First-principles data

1. trigonal La2ScP3 (lanthanum scandium phosphide) in No. 164: r²SCAN average QTAIM atomic volume of La 21.8 Å3, average QTAIM atomic volume of Sc 11.6 Å3, average QTAIM atomic volume of P 31.1 Å3
2. cubic La6Ga2ON in No. 225: r2SCAN+rVV10 occupation n_4p per Ga atom 2.2, centroid of the occupied Ga 4p PDOS (E_F = 0) -1.20 eV, occupation n_2p per O atom 4.7, centroid of the occupied O 2p PDOS (E_F = 0) -5.42 eV, occupation n_2p per N atom 3.8, centroid of the occupied N 2p PDOS (E_F = 0) -3.24 eV
3. hexagonal Hf-Cu compound HfCu2 in No. 191: r²SCAN orbital-resolved DOS at E_F for Hf 5d (eV⁻¹ per Hf atom) 0.80, orbital-resolved DOS at E_F for Cu 3d (eV⁻¹ per Cu atom) 0.075
4. rhombohedral Ba3LaScS6 (barium lanthanum scandium sulfide) in No. 167: r2SCAN+rVV10 m_e* (DOS) 5.7 m_0, conduction band effective density of states N_c at 300 K 3.4e+20 cm^-3, energy offset of the second conduction band from the first 0.27 eV, valence-band hole effective mass 2.8 m_0, valence-band density-of-states effective mass 4.1 m_0, VB effective density of states at 300 K 2.1e+20 cm^-3
5. CsMn2F6 in Imma: r2SCAN+U net spin moment 1.00 μB/atom
6. orthorhombic Sr-Ag-Al compound SrAg5Al2 in No. 71: r²SCAN Re ε_r at 633 nm wavelength -18, Im(ε) at 633 nm 9.2
7. rhombohedral rubidium beryllium borate fluoride (RbBe2(BO3)F2) in No. 155: r²SCAN energy separation between the two highest valence bands 0.00 eV
8. orthorhombic Zr3PdPt2In2Ga in No. 38: r²SCAN ρλ product along the least favorable axis 329 ×10⁻¹⁶ Ω m²
9. rhombohedral FrPd2S3 (francium palladium sulfide) in No. 166: r2SCAN+rVV10 m_e* (DOS) 1.3 m_0, conduction band effective density of states N_c at 300 K 3.7e+19 cm^-3, energy offset of the second conduction band from the first 0.58 eV, valence-band hole effective mass 3.5 m_0, valence-band density-of-states effective mass 12 m_0, VB effective density of states at 300 K 1e+21 cm^-3
10. trigonal NiAuGe2 (nickel gold germanide) in No. 164: r²SCAN free-carrier plasma frequency 6.16 eV, √⟨v_F²⟩ 7.64 ×10⁵ m/s, resistivity–mean free path product (ρλ) 10.5 ×10⁻¹⁶ Ω m², smallest intraband plasma frequency 4.77 eV, ω_p,max 6.75 eV, figure of merit ρλ along the optimal transport axis 9.23 ×10⁻¹⁶ Ω m²
11. orthorhombic FeCr2SeS3 in No. 44: r²SCAN μ_Se -0.12 μ_B
12. monoclinic Rb6H5I in No. 12: r2SCAN+rVV10 m_e* (DOS) 2.3 m_0, conduction band effective density of states N_c at 300 K 8.6e+19 cm^-3, energy offset of the second conduction band from the first 0.21 eV, valence-band hole effective mass 4.0 m_0, valence-band density-of-states effective mass 4.9 m_0, VB effective density of states at 300 K 2.7e+20 cm^-3
13. monoclinic bismuth sesquioxide (Bi2O3) in No. 6: r2SCAN shifted to the HSE06 gap index of refraction at 589 nm along a principal axis tilted 28° from a 2.37, refractive index for 589 nm light polarised parallel to the b-axis 2.56, principal index of refraction at λ = 589 nm with vibration direction 22° from c 2.58 [lab value: Bi2O3 (P21/c): refractive index = 2.45 (at 589 nm)]
14. orthorhombic CuNiGeS4 in No. 74: r²SCAN ρλ product along the least favorable axis 62.4 ×10⁻¹⁶ Ω m², spin polarization of the current 100 %
15. tetragonal Nb-Ru-Ir compound Nb2RuIr in No. 123: r²SCAN average QTAIM atomic volume of Nb 13.0 Å3, average QTAIM atomic volume of Ru 17.3 Å3, average QTAIM atomic volume of Ir 20.1 Å3
16. trigonal Ir-Cu compound Ir2Cu in No. 164: r²SCAN density of states at the Fermi level 0.69 per eV per atom
17. cubic Cs2RbAgF6 (cesium rubidium silver fluoride) in No. 225: r²SCAN net spin moment 0.00 μB/atom
18. Cs3As2Br9 in P-3m1: r2SCAN+rVV10 mean Bader charge on cesium atoms 0.86 e, mean Bader charge on arsenic atoms 1.04 e, mean Bader charge on bromine atoms -0.52 e
19. orthorhombic Ba-Ca-Pt-Ga compound BaCaPtGa in No. 38: r²SCAN occupation n_4p per Ga atom 2.8, centroid of the occupied Ga 4p PDOS (E_F = 0) -2.12 eV
20. monoclinic LiBeBr3 (lithium beryllium bromide) in No. 11: r2SCAN+rVV10 in-plane electron mass 0.40 m_0, m_e* (DOS) 0.66 m_0, conduction band effective density of states N_c at 300 K 1.3e+19 cm^-3, energy offset of the second conduction band from the first 0.01 eV, valence-band hole effective mass 1.5 m_0, intralayer hole effective mass 1.0 m_0
21. orthorhombic Y-Sc-Ni compound YSc3Ni2 in No. 26: r²SCAN elastic stiffness constant C44 27.3 GPa, elastic stiffness constant C55 35.4 GPa, elastic stiffness constant C66 32.3 GPa
22. trigonal KCdPuCl6 (potassium cadmium plutonium chloride) in No. 163: r2SCAN+U formation enthalpy -2.04 eV per atom
23. triclinic Hf2ON2 in No. 1: HSE06 calculated minimum direct energy gap 3.22 eV, calculated band gap including spin-orbit coupling 3.05 eV, calculated smallest direct gap including spin–orbit coupling (SOC) 3.20 eV
24. monoclinic Sr-Mg-Al compound SrMg9Al3 in No. 12: r²SCAN mean Bader charge on strontium atoms 1.24 e, mean Bader charge on magnesium atoms 1.02 e, mean Bader charge on aluminum atoms -3.25 e